Simulation summary

| Compound | Case | Functional | Remark | Isotropic hyperfine parameter A_iso of ¹⁴N [MHz] | b(¹⁴N) in A∥ = a + 2b [MHz] |
|---|---|---|---|---|---|
| β-Si₃N₄ | complex of substitutional boron on the silicon site and substitutional boron on the silicon site, charge -1, spin 1/2, about Cs symmetry, nucleus: N with 2 B at 1.71 to 1.73 Å and 1 Si at 1.81 Å, with the most spin | r²SCAN on HSE06 geometries | in a test radical the isotropic part was over 25% off the all-electron value | 60.4 | 39.1 |